Calculated properties

orthorhombic AsNbZr (Pnma)
functional: r2SCAN
resistivity times mean free path along worst axis: 26.3 ×10⁻¹⁶ Ω m²

orthorhombic AsAu₂Fr (Cmcm)
functional: r²SCAN+rVV10
field gradient Vzz (Fr): 11.2 ×10²¹ V/m²
field gradient's asymmetry (Fr): 0.80
field gradient Vzz (As): 3.80 ×10²¹ V/m²
field gradient's asymmetry (As): 0.04
quadrupole coupling size (As): 28.6 MHz
highest NQR line (As): 14.3 MHz